With G0W0@r2SCAN (with r2SCAN's spin-orbit coupling added), we obtain for KPdIO₆ (space group P312) a calculated lowest direct energy gap at the G0W0 level including spin–orbit interaction of 3.64 eV and a calculated energy difference between the lowest direct and fundamental quasiparticle gaps (G₀W₀ including spin–orbit coupling) of 0.02 eV.
With G0W0@r2SCAN (with r2SCAN's spin-orbit coupling added), we obtain for perovskite BiRhO₃ a calculated lowest direct energy gap at the G0W0 level including spin–orbit interaction of 1.45 eV and a calculated energy difference between the lowest direct and fundamental quasiparticle gaps (G₀W₀ including spin–orbit coupling) of 0.26 eV.
Calculations on chalcopyrite MgSnP₂ with G0W0@r2SCAN (with r2SCAN's spin-orbit coupling added) yield a calculated lowest direct energy gap at the G0W0 level including spin–orbit interaction of 2.29 eV and a calculated energy difference between the lowest direct and fundamental quasiparticle gaps (G₀W₀ including spin–orbit coupling) of 0.00 eV.
With G0W0@r2SCAN (with r2SCAN's spin-orbit coupling added), we obtain for LuAP (LuAlO₃) (space group R3c) a calculated lowest direct energy gap at the G0W0 level including spin–orbit interaction of 7.89 eV and a calculated energy difference between the lowest direct and fundamental quasiparticle gaps (G₀W₀ including spin–orbit coupling) of 0.00 eV.
Calculations on Tl3PO3S (space group P63) with G0W0@r2SCAN (with r2SCAN's spin-orbit coupling added) yield a calculated lowest direct energy gap at the G0W0 level including spin–orbit interaction of 3.84 eV and a calculated energy difference between the lowest direct and fundamental quasiparticle gaps (G₀W₀ including spin–orbit coupling) of 0.18 eV.
Calculations on potassium hexachloroniobate(V) (KNbCl₆) (space group R3̄) with G0W0@r2SCAN (with r2SCAN's spin-orbit coupling added) yield a calculated lowest direct energy gap at the G0W0 level including spin–orbit interaction of 4.56 eV and a calculated energy difference between the lowest direct and fundamental quasiparticle gaps (G₀W₀ including spin–orbit coupling) of 0.15 eV.
With G0W0@r2SCAN (with r2SCAN's spin-orbit coupling added), we obtain for RbTl₃(TeO₃)₂ (space group P6₃/m) a calculated lowest direct energy gap at the G0W0 level including spin–orbit interaction of 3.93 eV and a calculated energy difference between the lowest direct and fundamental quasiparticle gaps (G₀W₀ including spin–orbit coupling) of 0.29 eV.
Calculations on Sr₂YSbO₆ (space group R3̄) with G0W0@r2SCAN (with r2SCAN's spin-orbit coupling added) yield a calculated lowest direct energy gap at the G0W0 level including spin–orbit interaction of 6.62 eV and a calculated energy difference between the lowest direct and fundamental quasiparticle gaps (G₀W₀ including spin–orbit coupling) of 0.15 eV.
Calculations on K₂LiNbO₄ (space group I4̄) with G0W0@r2SCAN (with r2SCAN's spin-orbit coupling added) yield a calculated lowest direct energy gap at the G0W0 level including spin–orbit interaction of 7.07 eV and a calculated energy difference between the lowest direct and fundamental quasiparticle gaps (G₀W₀ including spin–orbit coupling) of 0.01 eV.
With G0W0@r2SCAN (with r2SCAN's spin-orbit coupling added), we obtain for Ga₂SiAsSe₂ (space group P3m1) a calculated lowest direct energy gap at the G0W0 level including spin–orbit interaction of 2.19 eV and a calculated energy difference between the lowest direct and fundamental quasiparticle gaps (G₀W₀ including spin–orbit coupling) of 0.61 eV.
With G0W0@r2SCAN (with r2SCAN's spin-orbit coupling added), we obtain for Cs₂SnBi₂ (space group Ibam) a calculated lowest direct energy gap at the G0W0 level including spin–orbit interaction of 0.83 eV and a calculated energy difference between the lowest direct and fundamental quasiparticle gaps (G₀W₀ including spin–orbit coupling) of 0.00 eV.
With G0W0@r2SCAN (with r2SCAN's spin-orbit coupling added), we obtain for LiBiS₂ (space group R3̄m) a calculated lowest direct energy gap at the G0W0 level including spin–orbit interaction of 1.42 eV and a calculated energy difference between the lowest direct and fundamental quasiparticle gaps (G₀W₀ including spin–orbit coupling) of 0.00 eV.
Calculations on lead tellurite (PbTeO₃) (space group P2₁/m) with G0W0@r2SCAN (with r2SCAN's spin-orbit coupling added) yield a calculated lowest direct energy gap at the G0W0 level including spin–orbit interaction of 3.92 eV and a calculated energy difference between the lowest direct and fundamental quasiparticle gaps (G₀W₀ including spin–orbit coupling) of 0.31 eV.
With G0W0@r2SCAN (with r2SCAN's spin-orbit coupling added), we obtain for Cs₂Se₃S₂ (space group Cm) a calculated lowest direct energy gap at the G0W0 level including spin–orbit interaction of 2.27 eV and a calculated energy difference between the lowest direct and fundamental quasiparticle gaps (G₀W₀ including spin–orbit coupling) of 0.00 eV.
With G0W0@r2SCAN (with r2SCAN's spin-orbit coupling added), we obtain for TlTaCl₆ (space group R3̄) a calculated lowest direct energy gap at the G0W0 level including spin–orbit interaction of 4.82 eV and a calculated energy difference between the lowest direct and fundamental quasiparticle gaps (G₀W₀ including spin–orbit coupling) of 0.16 eV.
Calculations on lithium orthogermanate (Li₄GeO₄) (space group Cmcm) with G0W0@r2SCAN (with r2SCAN's spin-orbit coupling added) yield a calculated lowest direct energy gap at the G0W0 level including spin–orbit interaction of 7.69 eV and a calculated energy difference between the lowest direct and fundamental quasiparticle gaps (G₀W₀ including spin–orbit coupling) of 0.00 eV.
Calculations on InGa₁₁B₄O₂₄ (space group Pm) with G0W0@r2SCAN (with r2SCAN's spin-orbit coupling added) yield a calculated lowest direct energy gap at the G0W0 level including spin–orbit interaction of 5.61 eV and a calculated energy difference between the lowest direct and fundamental quasiparticle gaps (G₀W₀ including spin–orbit coupling) of 0.11 eV.
With G0W0@r2SCAN (with r2SCAN's spin-orbit coupling added), we obtain for rubidium hexafluoronickelate(IV) (Rb₂NiF₆) (space group Fm3̄m) a calculated lowest direct energy gap at the G0W0 level including spin–orbit interaction of 5.87 eV and a calculated energy difference between the lowest direct and fundamental quasiparticle gaps (G₀W₀ including spin–orbit coupling) of 0.00 eV.
With G0W0@r2SCAN (with r2SCAN's spin-orbit coupling added), we obtain for ZrSe₂Cl₂ (space group C2/m) a calculated lowest direct energy gap at the G0W0 level including spin–orbit interaction of 2.24 eV and a calculated energy difference between the lowest direct and fundamental quasiparticle gaps (G₀W₀ including spin–orbit coupling) of 0.07 eV.
Calculations on Cs₂NaAs₇ (space group R3m) with G0W0@r2SCAN (with r2SCAN's spin-orbit coupling added) yield a calculated lowest direct energy gap at the G0W0 level including spin–orbit interaction of 2.46 eV and a calculated energy difference between the lowest direct and fundamental quasiparticle gaps (G₀W₀ including spin–orbit coupling) of 0.23 eV.
Calculations on CsLiI₂ (space group Cmc2₁) with G0W0@r2SCAN (with r2SCAN's spin-orbit coupling added) yield a calculated lowest direct energy gap at the G0W0 level including spin–orbit interaction of 6.14 eV and a calculated energy difference between the lowest direct and fundamental quasiparticle gaps (G₀W₀ including spin–orbit coupling) of 0.00 eV.
Calculations on KLiHgS₂ (space group P3m1) with G0W0@r2SCAN (with r2SCAN's spin-orbit coupling added) yield a calculated lowest direct energy gap at the G0W0 level including spin–orbit interaction of 2.09 eV and a calculated energy difference between the lowest direct and fundamental quasiparticle gaps (G₀W₀ including spin–orbit coupling) of 0.00 eV.
Calculations on NaBiO2 (space group C2/c) with G0W0@r2SCAN (with r2SCAN's spin-orbit coupling added) yield a calculated lowest direct energy gap at the G0W0 level including spin–orbit interaction of 2.43 eV and a calculated energy difference between the lowest direct and fundamental quasiparticle gaps (G₀W₀ including spin–orbit coupling) of 0.00 eV.
With G0W0@r2SCAN (with r2SCAN's spin-orbit coupling added), we obtain for KI₅O₁₃ (space group P1) a calculated lowest direct energy gap at the G0W0 level including spin–orbit interaction of 4.90 eV and a calculated energy difference between the lowest direct and fundamental quasiparticle gaps (G₀W₀ including spin–orbit coupling) of 0.11 eV.